Compound; Symmetry; Case; Functional; Remark; Result
ζ′-Au5Sn; -; substitutional niobium impurity at the gold site (NbAu) (next to 10 Au and 2 Sn), 1 out of 20; vdW-DF-cx; -; density of states within about 0.4 eV of the Fermi energy 0.378 states/eV per atom
orthorhombic BaZnO2; Pna21; (010) surface plane, 11.0 Å thin film; PBEsol+D3(BJ); -; EA 0.9 eV
tetragonal Co2ZnSi; P4/mmm; -; r²SCAN; -; calculated VBM–CBM gap 0.0 eV
tetragonal CaBiO2I; I4mm; (100) surface plane, 6.0 Å thin film; PBEsol; -; surface formation energy 0.8 J m⁻²
Ag2SnSe2Te; Cmc21; (010) surface, 7.5 Å film; HSE06; -; calculated VBM–CBM gap 1.5 eV
Ag3Cu; P63/mmc; (10-10) surface, 9.7 Å film; r²SCAN; -; work function Φ 4.4 eV
GaAl6P3As4; P-1; neutral P-on-As antisite (next to 5 Al and 1 Ga), 28-atom cell, from the pure elements; r2SCAN+SOC; doubtful: it includes the strain energy of another functional's geometry; E_f -0.2 eV
monoclinic Ti3Rh2Pt2; C2/m; substitutional iron impurity at the platinum site (FePt), 1 out of 8; r²SCAN; -; density of states within about 0.4 eV of the Fermi energy 0.692 states/eV per atom
tetragonal Mg5Zr4; I4/mmm; (101) surface plane, 7.6 Å thin film; WC; doubtful: it includes the strain energy of another functional's geometry; surface formation energy 1.5 J m⁻²
orthorhombic Ta4VSi; Amm2; -; PBEsol; -; formation enthalpy -0.2 eV/atom
tetragonal ordered Sr0.5Ca0.5Si2; I-4m2; -; r²SCAN; -; density of states within about 0.2 eV of the Fermi energy 0.258 states/eV per atom
rhombohedral ordered Mg0.5Zn0.5S0.75Se0.25; R3m; substitutional indium impurity at the zinc site (InZn) (next to 4 S), 1 out of 8; HSE06; -; calculated E_LUMO − E_HOMO 0.000 eV
cubic NbCo2; Fd-3m; substitutional iron impurity at the niobium site (FeNb), 1 out of 8; r²SCAN; doubtful: the cells may be in different spin or electronic states, so their differences needn't come from the stated change; "density of states within about 0.4 eV of the Fermi energy 1.037 states/eV per atom; total spin magnetic moment of the cell 29.15 Bohr magnetons"
SrW2O6; C2/m; neutral W vacancy, 27-atom cell, from the pure elements; r2SCAN+rVV10; doubtful: it includes the strain energy of another functional's geometry; E_f 0.6 eV
trigonal Ni2Cu7; P-31m; (10-10) surface plane, 11.2 Å thin film; r²SCAN; -; density of states within about 0.2 eV of the Fermi energy 0.643 states/eV per atom
tetragonal ZrNi2Si2; I4/mmm; substitutional lithium impurity at the nickel site (LiNi), 1 out of 10; r²SCAN; -; substitutional energy 0.9 eV